Q: What does r2SCAN+U give for CsYCoO4 in R-3?
A: The largest atomic moment is 2.94 μB, the magnetisation is 0.00 T and the lead of parallel spins over the best other order is -23.6 meV per magnetic atom.